DFT results

According to r²SCAN+rVV10, the reaction C8H11O2Si* + H2 → C8H12O2Si + H* at a full inhibitor layer of trimethoxy(phenyl)silane (bound by SiPh(OMe)3 + H* → SiC8H11O2* + CH4O; 1.8 per nm²) on amorphous Al₂O₃ film surface with an areal OH density of 7.2/nm² (1.11 nm² cell) (remark: one patch of a glass that a learned potential made; the slab has a lower form) has a lower bound on the transition state's imaginary frequency of 1156 cm-1 and a zero-point correction to the transition-state energy (relative to the separated reactants) of 0.11 eV.